DFT results

transition-state theory on ωB97M(2)//PBE0-D3(BJ) gives the gas-phase reaction Ta(NEtMe)5 + HF → TaF(NEtMe)4 + HNEtMe (remark: not checked against measurements; the reactants first form a complex; the barrier from the reactants' complex may be much higher) a log10 of the rate per molecule in s⁻¹ at a co-reactant partial pressure of 100 Pa and 200 °C of 3.4, a log10 of the rate per molecule in s⁻¹ at a co-reactant partial pressure of 100 Pa and 300 °C of 3.0 and a log10 of the rate per molecule in s⁻¹ at a co-reactant partial pressure of 100 Pa and 400 °C of 2.8.
HSE06 on r2SCAN geometries gives an O atom (bonded to 3 In and 1 Zn; 3.75 Å from the defect) at interstitial H (charge -1; as a hydroxyl; nearest metals Zn at 2.3 Å, Zn at 2.6 Å, In at 2.9 Å, In at 3.0 Å and In at 3.3 Å) in InGaZnO4 (amorphous, low density, 5.24 g/cm³) (remark: such values missed their lab check; a learned potential made the glass; metals trap two of the electrons, and in HSE06 such forms are almost never as stable as charge +1) a ¹⁷O QCC (C_Q) of 2.74 MHz.
HSE06 ΔSCF on r2SCAN+rVV10 geometries predicts that a C atom (in C3H6O; bonded to O and 2 C, and to C of the surface) of reacted acetone (turned into C4H9O (with CH3 from the slab, on Si)) on a-SiO2 (4.1 Si-CH3/nm²) (coverage 0.69 per nm²) (remark: not checked against measurements; one small patch, and a learned potential made the glass; other products may be lower) has a core-level C 1s binding-energy shift (relative to C bonded to O and 2 C in gaseous acetone) of -1.82 eV.
r2SCAN+rVV10 predicts that a Si atom (bonded to O and 3 C) of intact adsorbed SiMe3(OEt) on OH-terminated amorphous HfO2 (6.7 OH nm⁻²) (coverage 0.84 per nm²) (remark: one small patch, and a learned potential made the glass) has a silicon–oxygen bond length of 1.70 Å, a minimum bond distance r_min(Si–C) of 1.86 Å, a max. Si-C bond distance of 1.87 Å and a height h above the top non-H atom of the adsorbate-free slab of 0.0 Å.
HISS predicts that a Ge vacancy near the interface of SiO2 on relaxed Si0.75Ge0.25(001) (7.9 Å into the Si0.75Ge0.25 from interface 1, at a site bonded to 1 Ge + 3 Si) (remark: one site in one model; shallow levels aren't counted) has a most stable defect charge state with the Fermi energy at the valence-band maximum of Si0.75Ge0.25 of 1 e and a stable defect charge state at E_F = E_C of Si0.75Ge0.25 of -2 e.
r2SCAN+rVV10 predicts that the reaction HfCp(NMe2)3 → C11H22HfN3* + H* (by C-H scission; HfCp(NMe2)3 = (cyclopentadienyl)tris(dimethylamido)hafnium) at a full inhibitor layer of 1,2,4-triazole (bound by triazole → C2H2N3* + ½ H2; 5.4 per nm²), less one molecule per cell, on bare Cu(111) (1.48 nm² cell) (remark: the inhibitors move aside, over an unknown barrier) has a length of the reacting C–H bond in the transition-state structure of 1.57 Å, a length of the reacting H–Cu bond in the transition-state structure of 1.95 Å and a length of the reacting C–Cu bond in the transition-state structure of 2.88 Å.
DFT-PBEsol gives polar o-ZrO2 with 6.25% of the cations replaced by Mg and 3.12% of the O sites left vacant as compensation ((001) film at 0% biaxial strain, one quasi-random Zr30Mg2O62 cell) (remark: not checked against measurements) a lattice constant a of 5.228 Å, a b of 5.056 Å and a c-axis lattice constant of 5.084 Å.
CCSD(T)//ωB97X-D3(BJ) predicts that the gas-phase electron-impact dissociative ionization e + GaF2(NH2) → GaF2⁺ + NH2 + 2e (remark: not checked against measurements) has a reaction threshold energy from thermochemistry at 0 K of 13.05 eV.
PBEsol ΔSCF on r2SCAN+rVV10 geometries predicts that a Cl atom (bonded to 3 W of the surface) of reacted HCl (split into Cl (on W) and H (on W)) on pristine tungsten (110) substrate (coverage 0.88 per nm²) (remark: its lab check passed, but had no case like this; other products may be lower) has a binding energy of the Cl 2p3/2 photoemission line (zero at the Fermi level, calibrated using one measured line) of 199.66 eV.
LAK on r2SCAN geometries gives an O atom (neighbours Ga at 1.83 Å (which has 3 O), Ga at 1.84 Å (4 O), Zn at 2.00 Å (4 O); 3.09 Å from the defect) at an O vacancy (charge +1; the missing O was bonded to 2 Ga and 1 Zn; nearest metals Ga at 1.8 Å, Ga at 1.9 Å, Zn at 2.6 Å, Ga at 3.5 Å and Ga at 3.8 Å) in amorphous Ga-Zn-O with Ga:Zn = 1:1 (remark: a learned potential made the glass; this form is never the stable one in HSE06) a s contribution to the local spin moment in the PAW sphere of 0.003 electrons and a p component of the local spin magnetization in the PAW sphere of 0.044 electrons.
RPBE//rev-vdW-DF2 predicts that the reaction CH2C(CH2)O* → CH2C(CH)O* + H* on Ru(10-15) has a forward activation barrier from the adsorbed reactant of 1.00 eV.
r2SCAN+rVV10 predicts that the reaction SiH2Cl2(g) → SiH2Cl* + Cl* (dissociative adsorption; the two halves go to the two atoms of one dimer) at whichever two nearby dimer atoms give the lowest path (bare Si and bare Si) on clean Si(001)-2×1 (2.36 nm² cell) (remark: this method missed its lab check on barriers) has a transition-state energy relative to the adsorbed state of 0.07 eV, an E_TS relative to separated reactants of -0.39 eV, a barrier for the reverse reaction of 1.93 eV and an energetic span of the reaction path (largest rise from any state to a later one) of 0.07 eV.
DFT (r2SCAN) predicts that La-doped t-ZrO2 (P42/nmc, 12.5% cation substitution, 3.12% of O sites vacant for charge compensation, dopants filling successive cation planes normal to the polar-phase c axis) (stress-free, Zr28La4O62 cell) (remark: not checked against measurements; the tetragonal cell is distorted, and is tetragonal only on average) has an ε_∞ (mean) of 4.95.
DFT (r2SCAN) gives an O vacancy with added H near the interface of Al2O3 on GaN(0001) (0.8 Å into the amorphous Al2O3 from interface 1, the Ga face, (0001), of GaN against Al2O3) (remark: one site in one model; shallow levels aren't counted; the passivant doesn't stay bonded at the defect; includes a wider rearrangement of the stack; its depth differs with its charge) a most stable defect charge state with the Fermi energy at the valence-band maximum of GaN of 3 e and a stable defect charge state at E_F = E_C of GaN of 1 e.
ωB97M-V//ωB97X-D3(BJ) gives F atom loss from gas-phase PbF3⁻ to give PbF2⁻ (remark: not checked against measurements) a dissociation energy at 0 K of 5.17 eV.
detailed balance with unit sticking on optB88-vdW//rev-vdW-DF2 predicts that surface-bound H2 on aluminum-terminated RuAl(100) (remark: the same calculation in rev-vdW-DF2 missed its lab check on binding energies) has a log10(k_d/s⁻¹) for desorption at 200 °C of 11.6, a log10(k_d/s⁻¹) for desorption at 300 °C of 11.6 and a log10(k_d/s⁻¹) for desorption at 400 °C of 11.5.